With LDA, we obtain for Y5Sc3O4 in C2 a DOS within ~0.4 eV of E$_F$ of 0.737 states/eV per atom.

Calculations on WIn$_2$AsO$_8$ in Cmmm with vdW-DF-C09 yield a DOS within ~0.4 eV of E$_F$ of 0.101 states/eV per atom.